Simulation summary

HISS gives near-interfacial O_i defect in an a-SiO₂/a-InGaZnO₄ stack (4.7 Å into the amorphous InGaZnO4 from interface 1, bonded to 1 Ga + 1 In + 1 O at charge +2, bonded to 2 Ga + 2 In at charge -2) (remark: one site in one model; includes a wider rearrangement of the stack; the defect moves or rebonds away from this site; not converged with the cell's size; the same calculation in HSE06 missed its lab check) a (0/-2) charge transition level above the VBM of amorphous InGaZnO₄ of 2.50 eV.

r2SCAN gives N_O with added F near the a-Al₂O₃/a-InGaZnO₄ interface (6.5 Å into the amorphous InGaZnO4 from interface 1) (remark: one site in one model; one charge is only metastable; the glass itself may hold the carrier; includes a wider rearrangement of the stack; its depth differs with its charge; the same calculation in HSE06 missed its lab check) a (+1/0) charge transition level above the VBM of amorphous InGaZnO₄ of 1.54 eV and a (0/-1) charge transition level above the VBM of amorphous InGaZnO₄ of 2.17 eV.

HISS gives C_O with added F near the a-HfO₂/a-InGaZnO₄ interface (0.9 Å into the amorphous InGaZnO4 from interface 1) (remark: one site in one model; one charge is only metastable; the glass itself may hold the carrier; includes a wider rearrangement of the stack; an unsure charge correction; the same calculation in HSE06 missed its lab check) a (+5/+3) charge transition level above the VBM of amorphous InGaZnO₄ of 3.77 eV and a (+3/+1) charge transition level above the VBM of amorphous InGaZnO₄ of 4.20 eV.